DFT results

Crystal	Space group	Case	Theory	Remark	Result
Cd2Hg2ZnSe5	#119	under uniaxial strain of +1% in the [001] direction	HSE06	-	calculated direct band gap 0.763 eV; E_strained − E_unstrained 0.244 meV per atom; uniaxial stress (+ tensile, − compressive) 0.306 GPa
MgCdS2	#123	-	LDA	-	compression modulus 88 GPa
Hg3S2Se	P-4m2	P-4m2 order with 44% unlike pairs	HSE06	doubtful: it includes the strain energy of another functional's geometry	relative energy taking the P-4m2 atomic ordering with 22% unlike-species pairs as zero 0.666 meV per atom
GdAgSe2	I41md	at 6 GPa	HSE06	-	total magnetic moment per atom 1.8 Bohr magnetons per atom
Ga4In4As6BiSb	#6	-	LDA	doubtful: it includes the strain energy of another functional's geometry	E_f -0.1 eV atom⁻¹
NbOF2	#123	-	r2SCAN	-	cell volume per atom 16 A^3/atom
Ga4Se4TeS	#12	at the lattice parameters of Sb4Se4TeS	r²SCAN+rVV10	-	⟨dNN⟩ 2.500 Å; ⟨d⟩ from the Ga site to its 6 NNs 2.812 Å
HfTaSeTe3	Pm	-	LDA	-	calculated Eg 0.0 eV